amorphous In-Zn oxide (In:Zn = 5:1), O atom (bonded to 4 In; 3.87 Å from the defect) at interstitial H (charge +1; as a hydroxyl; nearest metals Zn at 2.3 Å, In at 2.4 Å, In at 2.4 Å, In at 2.6 Å and In at 3.7 Å) by r2SCAN meta-GGA (remark: such values missed their lab check; a learned potential made the glass) -> nuclear quadrupole coupling constant C_Q of ¹⁷O -2.33 MHz, asymmetry parameter η of the electric field gradient tensor 0.67
In-Ga-Zn oxide (amorphous, 4:1:1 metal atomic ratio), O atom (bonded to 3 In and 1 Zn at 2.15 to 2.24 Å), sample 6, generated by quenching, no defect introduced by r2SCAN meta-GGA (remark: such values missed their lab check; a learned potential made the glass) -> nuclear quadrupole coupling constant C_Q of ¹⁷O -0.93 MHz, asymmetry parameter η of the electric field gradient tensor 0.43